{"formula": "K(110) bonded to Pb-terminated PbTiO3(100)", "xc": "r²SCAN+rVV10", "vertical distance across the interface [Å]": 2.48}
{"formula": "CuZn(110) on C(001) (diamond structure)", "xc": "r²SCAN+rVV10", "vertical distance across the interface [Å]": 1.86}
{"formula": "K(110) bonded to Mo2N(101)", "xc": "r²SCAN+rVV10", "vertical distance across the interface [Å]": 2.01}
{"formula": "Cu(001) bonded to YPO4(100)", "xc": "r²SCAN+rVV10", "vertical distance across the interface [Å]": 1.90}
{"formula": "Ca(111) on TiO2-ended SrTiO3(001) (cubic perovskite structure)", "xc": "r²SCAN+rVV10", "vertical distance across the interface [Å]": 1.60}
{"formula": "Pd(111) bonded to LiCl(110)", "xc": "r²SCAN+rVV10", "vertical distance across the interface [Å]": 2.45}
{"formula": "Al(111) bonded to ScN(001)", "xc": "r²SCAN+rVV10", "vertical distance across the interface [Å]": 2.44}
{"formula": "W(110) bonded to C54-type TiSi2(010)", "xc": "r²SCAN+rVV10", "vertical distance across the interface [Å]": 1.82}
{"formula": "Pd(001) bonded to Y2SiO5(001)", "xc": "r²SCAN+rVV10", "vertical distance across the interface [Å]": 1.78}
{"formula": "Ta(110) on Ca-ended CaSnO3(010) (orthorhombic perovskite structure)", "xc": "r²SCAN+rVV10", "vertical distance across the interface [Å]": 2.34}
{"formula": "Al(001) on TaN-ended TaN(10−11) (tungsten carbide structure)", "xc": "r²SCAN+rVV10", "vertical distance across the interface [Å]": 1.80}
{"formula": "Ir(001) on Al-ended Ti2AlN(0001) (211 MAX structure)", "xc": "r²SCAN+rVV10", "vertical distance across the interface [Å]": 1.89}
{"formula": "Ti(0001) on B-ended MgB2(0001) (aluminium diboride structure)", "xc": "r²SCAN+rVV10", "vertical distance across the interface [Å]": 1.54}
{"formula": "Ni(001) on HfO2(−111) (baddeleyite structure)", "xc": "r²SCAN+rVV10", "vertical distance across the interface [Å]": 1.38}
{"formula": "Ni(001) on MgGa2O4(001) (spinel structure)", "xc": "r²SCAN+rVV10", "vertical distance across the interface [Å]": 2.07}
{"formula": "Rh(111) bonded to rutile-type TiO2(101)", "xc": "r²SCAN+rVV10", "vertical distance across the interface [Å]": 1.72}
{"formula": "NiAl(110) bonded to BP(110)", "xc": "r²SCAN+rVV10", "vertical distance across the interface [Å]": 1.94}
{"formula": "Sb(0001) bonded to corundum-type Ga2O3(01−12)", "xc": "r²SCAN+rVV10", "vertical distance across the interface [Å]": 2.50}
{"formula": "Cu(001) bonded to baddeleyite-type HfO2(−111)", "xc": "r²SCAN+rVV10", "vertical distance across the interface [Å]": 1.62}
{"formula": "Pt(001) bonded to Ta2O5(110)", "xc": "r²SCAN+rVV10", "vertical distance across the interface [Å]": 2.13}
{"formula": "Nb(110) bonded to YB-terminated YB2(11−21)", "xc": "r²SCAN+rVV10", "vertical distance across the interface [Å]": 1.73}
{"formula": "Pb(111) bonded to NaTaO3(010)", "xc": "r²SCAN+rVV10", "vertical distance across the interface [Å]": 2.48}
{"formula": "Ir(111) on Ru-ended RuSi(111) (caesium chloride structure)", "xc": "r²SCAN+rVV10", "vertical distance across the interface [Å]": 2.09}
{"formula": "Ca(111) bonded to ZnO(10−10)", "xc": "r²SCAN+rVV10", "vertical distance across the interface [Å]": 1.53}